Compound & System & Functional & Remark & Result \\
\hline
clean (0001) facet of Ru & reaction Ru(tmm)(CO)3 → Ru(tmm)(CO)2* + CO* (Ru(tmm)(CO)3 = tricarbonyl(trimethylenemethane)ruthenium) at a full inhibitor layer of 1,2-ethanedithiol (bound by ethanedithiol → C2H5S2* + ½ H2; 3.2 per nm²), less one molecule per cell,, supercell area 1.57 nm², p$_{gas}$ = 10 Pa & transition-state theory on optB88-vdW//r2SCAN+rVV10 & not checked against measurements; an unconfirmed saddle; other bonds change too; the product can fall back, so it assumes a further step that takes 1 s; with estimated vibrations & base-10 logarithm of the per-site net rate in s⁻¹ at 150 °C, assuming no competing reactions -4.7; base-10 logarithm of the per-site net rate in s⁻¹ at 250 °C, assuming no competing reactions -3.8; base-10 logarithm of the per-site net rate in s⁻¹ at 350 °C, assuming no competing reactions -3.2 \\
TiN(100) (clean surface) & reaction MoO2(acac)2 → MoO2(acac)* + acac* (MoO2(acac)2 = bis(acetylacetonato)dioxomolybdenum), supercell area 1.78 nm², p$_{gas}$ = 10 Pa & transition-state theory on r2SCAN+rVV10 & this method missed its lab check on sticking probabilities; a higher saddle may lie on the way; crowded by its periodic images; the adsorbed molecule has a nearly broken bond; the product can fall back, so it assumes a further step that takes 1 s; the saddle may be that of another motion & base-10 logarithm of the per-site net rate in s⁻¹ at 150 °C, assuming no competing reactions -5.1; base-10 logarithm of the per-site net rate in s⁻¹ at 250 °C, assuming no competing reactions -4.0; base-10 logarithm of the per-site net rate in s⁻¹ at 350 °C, assuming no competing reactions -3.3; base-10 logarithm of the per-site net rate in s⁻¹ at 450 °C, assuming no competing reactions -2.8 \\
amorphous SiO$_{2}$ surface with an OH density of 4.1 nm⁻² & reaction [C8H17O3P]H* + MoCl5 → [C8H17O3P]MoCl4* + HCl at a full inhibitor layer of octylphosphonic acid (bound by OctPO3H2 + OH* → PC8H18O3* + H2O; 4.1 per nm²), less one molecule per cell,, supercell area 1.45 nm², p$_{gas}$ = 10 Pa & transition-state theory on HSE06-D3(BJ)//r2SCAN+rVV10 & not checked against measurements; a chelated product may be lower; from a constrained structure, not a true saddle; one patch of a glass that a learned potential made; the products lie above the transition state; the reference layer relaxed to a lower form; the slab has a lower form; with estimated vibrations & base-10 logarithm of the per-site net rate in s⁻¹ at 250 °C, assuming no competing reactions -5.8; base-10 logarithm of the per-site net rate in s⁻¹ at 400 °C, assuming no competing reactions -4.7; base-10 logarithm of the per-site net rate in s⁻¹ at 550 °C, assuming no competing reactions -4.0 \\
amorphous HfO$_{2}$ surface with an OH density of 6.7 nm⁻² & reaction LaCp3 → La(C5H5)2* + C5H5* (LaCp3 = tris(cyclopentadienyl)lanthanum), supercell area 1.19 nm², p$_{gas}$ = 10 Pa & transition-state theory on r2SCAN+rVV10 & this method missed its lab check on sticking probabilities; one patch of a glass that a learned potential made; the product can fall back, so it assumes a further step that takes 1 s; with estimated vibrations & base-10 logarithm of the per-site net rate in s⁻¹ at 150 °C, assuming no competing reactions -2.5; base-10 logarithm of the per-site net rate in s⁻¹ at 250 °C, assuming no competing reactions -2.4; base-10 logarithm of the per-site net rate in s⁻¹ at 350 °C, assuming no competing reactions -4.2; base-10 logarithm of the per-site net rate in s⁻¹ at 450 °C, assuming no competing reactions -5.7 \\
clean (110) facet of W & reaction [C6H5N]H* + Hf(NMe2)4 → [C6H5N]Hf(NMe2)3* + HNMe2 (Hf(NMe2)4 = tetrakis(dimethylamido)hafnium) at a full inhibitor layer of aniline (bound by aniline → C6H6N* + ½ H2; 2.7 per nm²), less one molecule per cell,, supercell area 1.48 nm², p$_{gas}$ = 10 Pa & transition-state theory on rev-vdW-DF2//r2SCAN+rVV10 & not checked against measurements; its electronic state is in doubt; with estimated vibrations & base-10 logarithm of the per-site net rate in s⁻¹ at 150 °C, assuming no competing reactions -1.7; base-10 logarithm of the per-site net rate in s⁻¹ at 250 °C, assuming no competing reactions -2.6; base-10 logarithm of the per-site net rate in s⁻¹ at 350 °C, assuming no competing reactions -3.3 \\
clean (111) facet of Cu & reaction Ru(dmpd)2 → C14H21Ru* + H* (by C-H scission; Ru(dmpd)2 = bis(2,4-dimethylpentadienyl)ruthenium) at a full inhibitor layer of butanethiol (bound by BuSH → C4H9S* + ½ H2; 6.1 per nm²), supercell area 1.48 nm², p$_{gas}$ = 10 Pa & transition-state theory on r2SCAN+rVV10 & not checked against measurements; a surface atom is drawn up, over an unknown barrier; from a constrained structure, not a true saddle; the final products' energy is unknown; with estimated vibrations & base-10 logarithm of the per-site net rate in s⁻¹ at 150 °C, assuming no competing reactions -57.6; base-10 logarithm of the per-site net rate in s⁻¹ at 250 °C, assuming no competing reactions -46.7; base-10 logarithm of the per-site net rate in s⁻¹ at 350 °C, assuming no competing reactions -39.3 \\
Si(100)-(2×1), with one H on each dimer atom, carrying the product of Mo(cht)(CO)3 → Mo(cht)(CO)2* + CO & reaction Mo(cht)(CO)2* + H2 → MoH(CO)2(cht·H)* (and then MoC9H10O2 leaves to the gas), supercell area 1.18 nm², p$_{gas}$ = 10 Pa & transition-state theory on rev-vdW-DF2//r2SCAN+rVV10 & not checked against measurements; an upper limit; with estimated vibrations & base-10 logarithm of the per-site net rate in s⁻¹ at 150 °C, assuming no competing reactions -9.9; base-10 logarithm of the per-site net rate in s⁻¹ at 250 °C, assuming no competing reactions -7.3; base-10 logarithm of the per-site net rate in s⁻¹ at 350 °C, assuming no competing reactions -5.5; base-10 logarithm of the per-site net rate in s⁻¹ at 450 °C, assuming no competing reactions -4.2 \\